Simulation summary

| Compound | Symmetry | Theory | Remark | Result | lab value |
|---|---|---|---|---|---|
| orthorhombic Ti₂MnO₄ | Cmcm | r²SCAN+U | - | density 4.88 g/cm³; energy above competing phases 31 meV/atom | Ti2MnO4 (spinel, Fd-3m): density 4.37 g/cm³ (pycnometry) |
| orthorhombic Cr₃Sr₄O₇ | Immm | r²SCAN | - | net magnetic moment 0.00 μB/atom | - |
| rhombohedral ZnCu₄Zr₂ | R3̄m | r²SCAN | the magnetic order is undecided | net magnetic moment 0.04 μB/atom | - |
| monoclinic CaGeIrO₅ | C2/c | r²SCAN | - | net magnetic moment 0.00 μB/atom | - |